Calculated properties

According to HSE, F on C's site next to vanadium (V, which isn't a vacancy) on Si's site in 4H-SiC in P63mc (4H polytype, charge -1, spin 3/2, on the hexagonal site of Si and the quasi-cubic site of C, about Cs symmetry) has a net spin on all the C atoms of 0.20 electrons, a net spin on all the F atoms of 0.07 electrons, a net spin on all the Si atoms of 0.49 electrons and a net spin on all the V atoms of 2.24 electrons.